First-principles data

With PBEsol on rescaled r2SCAN geometries (VASP), we obtain for As on Ag's site at the coherent twin boundary on (111) in silver (Fm-3m, no. 225) (remark: not checked against measurements) a segregation energy at the site closest to the fault plane (negative = bound) of -0.037 eV.

With PBEsol on r2SCAN geometries, we obtain for Fe on Ni's site at the antiphase boundary on (112) in NiAl (Pm-3m) (with a shift of 1/2[11-1]) (remark: not checked against measurements; this method finds another magnetic state) a segregation energy at the site closest to the fault plane (negative = bound) of 0.171 eV.